Computed values

Tricarbonyl(1,3-cyclohexadiene)ruthenium adsorbed on a full inhibitor layer of (dimethylamino)trimethylsilane (bound by SiMe3(NMe2) → SiC5H14N* + ½ H2; 1.9 per nm²) on bare Ru(0001) surface (1.57 nm² periodic slab model) was studied in transition-state theory on optB88-vdW//r²SCAN+rVV10 (remark: not checked against measurements; it binds more strongly between the inhibitors; with estimated vibrations), where its 150 °C rate constant for desorption as the intact molecule, as log10(k/s⁻¹) equals 12.2.
Si2Cl6 adsorbed on a full inhibitor layer of (dimethylamino)trimethylsilane (bound by SiMe3(NMe2) + H* → SiC3H9* + C2H7N; 2.8 per nm²), less one molecule per cell, on amorphous SiO₂ film surface with an areal OH density of 4.1/nm² (1.45 nm² periodic slab model) was studied in transition-state theory on optB88-vdW//r²SCAN+rVV10 (remark: not checked against measurements; one patch of a glass that a learned potential made; the slab has a lower form; with estimated vibrations), where its 250 °C rate constant for desorption as the intact molecule, as log10(k/s⁻¹) equals 10.5, its 400 °C rate constant for desorption as the intact molecule, as log10(k/s⁻¹) equals 11.9 and its 550 °C rate constant for desorption as the intact molecule, as log10(k/s⁻¹) equals 12.8.
Within transition-state theory on ωB97M-V//r²SCAN+rVV10, MoO2Cl2 adsorbed on a full inhibitor layer of (diethylamino)trimethylsilane (bound by SiMe3(NEt2) + H* → SiC3H9* + C4H11N; 2.7 per nm²) on amorphous Al2O3 with 7.2 OH per nm² (1.11 nm² cell) (remark: not checked against measurements; one patch of a glass that a learned potential made; the slab has a lower form; with estimated vibrations) is found to have a 250 °C rate constant for desorption as the intact molecule, as log10(k/s⁻¹) of 12.5.
Tricarbonyl(trimethylenemethane)ruthenium adsorbed on a full inhibitor layer of pivalic acid (bound by tBuCOOH → C5H9O2* + ½ H2; 3.4 per nm²) on bare Cu(111) surface (1.48 nm² periodic slab model) was studied in transition-state theory on optB88-vdW//r²SCAN+rVV10 (remark: not checked against measurements; with estimated vibrations), where its 150 °C rate constant for desorption as the intact molecule, as log10(k/s⁻¹) equals 11.7 and its 250 °C rate constant for desorption as the intact molecule, as log10(k/s⁻¹) equals 12.9.
Within transition-state theory on rev-vdW-DF2//r²SCAN+rVV10, tetrakis(tert-butoxo)hafnium adsorbed on a full inhibitor layer of butanethiol (bound by BuSH + OH* → C4H9S* + H2O; 3.3 per nm²), less one molecule per cell, on amorphous HfO2 with 6.7 OH per nm² (1.19 nm² cell) (remark: not checked against measurements; crowded by its periodic images; one patch of a glass that a learned potential made; with estimated vibrations) is found to have a 150 °C rate constant for desorption as the intact molecule, as log10(k/s⁻¹) of 12.0.
Methylsilane adsorbed on H/Si(100)-(2×1) at one H per dimer atom (1.18 nm² periodic slab model) was studied in transition-state theory on optB88-vdW//r²SCAN+rVV10 (remark: not checked against measurements), where its 150 °C rate constant for desorption as the intact molecule, as log10(k/s⁻¹) equals 12.4 and its 250 °C rate constant for desorption as the intact molecule, as log10(k/s⁻¹) equals 12.9.
Tetrakis(dimethylamido)hafnium adsorbed on a full inhibitor layer of isopropanol (bound by iPrOH → C3H7O* + ½ H2; 4.0 per nm²) on bare W(110) surface (1.48 nm² periodic slab model) was studied in transition-state theory on optB88-vdW//r²SCAN+rVV10 (remark: not checked against measurements; with estimated vibrations), where its 150 °C rate constant for desorption as the intact molecule, as log10(k/s⁻¹) equals 9.8, its 250 °C rate constant for desorption as the intact molecule, as log10(k/s⁻¹) equals 11.6 and its 350 °C rate constant for desorption as the intact molecule, as log10(k/s⁻¹) equals 12.8.
Dicarbonyl(methylcyclopentadienyl)(nitrosyl)molybdenum adsorbed on a full inhibitor layer of acetylacetone (enol) (bound by Hacac + NH2* → C5H7O2* + NH3; 3.4 per nm²) on amorphous Si₃N₄, surface groups: 4.3 NH₂/nm² + 4.3 NH/nm² (1.16 nm² periodic slab model) was studied in transition-state theory on rev-vdW-DF2//r²SCAN+rVV10 (remark: not checked against measurements; one patch of a glass that a learned potential made; the slab has a lower form; with estimated vibrations), where its 150 °C rate constant for desorption as the intact molecule, as log10(k/s⁻¹) equals 12.6.
(2,4-dimethylpentadienyl)(ethylcyclopentadienyl)ruthenium adsorbed on a full inhibitor layer of butanal (bound by butanal → C4H7O* + ½ H2; 5.6 per nm²) on bare TiN(100) (1.78 nm² cell) was studied in transition-state theory on optB88-vdW//r²SCAN+rVV10 (remark: not checked against measurements; with estimated vibrations), where its 150 °C rate constant for desorption as the intact molecule, as log10(k/s⁻¹) equals 10.1, its 250 °C rate constant for desorption as the intact molecule, as log10(k/s⁻¹) equals 11.8 and its 350 °C rate constant for desorption as the intact molecule, as log10(k/s⁻¹) equals 12.9.